DFT results

Within DFT (PBEsol), Al3Sc (Pm-3m) (L12 structure, in biaxial tension in (100), equal strains in the plane, free along its normal) (remark: past the first instability in r2SCAN) is found to have an average biaxial true stress at 9% equibiaxial strain of 11.3 GPa, an average biaxial true stress at 9.6% equibiaxial strain of 11.4 GPa, an average biaxial true stress at 10% equibiaxial strain of 11.4 GPa, an average biaxial true stress at 10.2% equibiaxial strain of 11.3 GPa, an average biaxial true stress at 10.5% equibiaxial strain of 10.8 GPa and an average biaxial true stress at 11% equibiaxial strain of 9.12 GPa.